gaseous MnBr(CO)3, name: bromotricarbonylmanganese / B2GP-PLYP-D3(BJ)//ωB97X-D3(BJ) / electronic energy of the quintet relative to the singlet 1.37 eV / electronic energy of the triplet relative to the singlet 1.18 eV
gaseous CoH2Cl, name: chlorodihydridocobalt / ωB97M-V//ωB97X-D3(BJ) (remark: a ground state's spin is unsure; a species has a lower, rearranged form) / electronic energy of the quintet relative to the singlet 0.16 eV
gaseous Mo(CO)(NO)⁻, singlet, anion of: carbonyl(nitrosyl)molybdenum / PBE0-D3(BJ)//ωB97X-D3(BJ) / electronic energy of the quintet relative to the singlet 0.17 eV